With HSE06+D3, we obtain for ZnAlAsSe (R3m) a theoretical energy band gap of 2.56 eV.
With r²SCAN, we obtain for NiAs-type iron monoantimonide (P63/mmc, hexagonal) a largest atomic magnetic moment of 2.51 μ_B, a saturation magnetization of 0.00 T, a spin polarization ratio at the Fermi energy (absolute value) of 0.00 % and an energy of the lowest non-ferromagnetic order relative to the ferromagnetic state of -65 meV per magnetic atom.
With r²SCAN, we obtain for La8TiIr24Al15 (Cmm2, orthorhombic) an atomic volume of 17.6 Å³/atom.
Calculations on a neutral Pd vacancy in K2Pd2Sb (R-3m) with r²SCAN yield a change in total supercell magnetisation on introducing a vacancy of 0.01 μ_B.
With r²SCAN, we obtain for the (010) surface of MgZnS2 (Pna21) a r2SCAN molecular adsorption energy of H2 of -0.15 eV.
With r²SCAN, we obtain for the (001) surface of Mo5Ge3 (I4/mcm, tetragonal) a specific surface energy of 1.85 J/m².
Calculations on Bi2Ge2Se5 (P-3m1, trigonal) (orbitals: Bi Ge Se) with r²SCAN+rVV10 yield an exfoliation energy (E_exf) of 19.0 meV Å⁻², a Bi s contribution to the monolayer valence band maximum of 4 %, a proportion of bismuth p states at the top of the valence band of a free-standing single layer of 3 %, a Ge s contribution to the monolayer valence band maximum of 20 %, a proportion of germanium p states at the top of the valence band of a free-standing single layer of 2 % and a Se s contribution to the monolayer valence band maximum of 1 %.
Calculations on In6TeO12 (R-3, rhombohedral) with HSE yield a theoretical E_g (direct) of 2.87 eV and a theoretical E_gap with SO coupling of 2.87 eV.
Calculations on Bi7Ga16NbS32 (I4, tetragonal) with r²SCANh (remark: the magnetic order is undecided) yield a total magnetic moment per atom of 0.04 μ_B/atom.
Calculations on the (11-23) surface of CdGa4Sb4Se (R3m) with r²SCAN yield a specific surface energy of 0.63 J/m².
With r²SCAN, we obtain for the (11-1) surface of Na2Nd2PtO6 (C2) (remark: may be polar) a specific surface energy of 1.51 J/m².
With RPBE, we obtain for the (10-11) surface of Pd3S2 (R32, rhombohedral) a specific surface energy of 0.32 J/m².